DFT results

r2SCAN meta-GGA run on Ga4 Rh5 Ti1 (P4/mmm, #123), (110)-oriented surface, thickness t = 4.2 Å finished: density of electronic states g(E) within roughly 0.2 eV on either side of the Fermi level = 0.628 states/eV per atom
HSE06 hybrid DFT run on BaIn4Sb2 (C2/m), (010) surface, 10.2 Å film finished: density of electronic states g(E) within roughly 0.2 eV on either side of the Fermi level = 0.272 states/eV per atom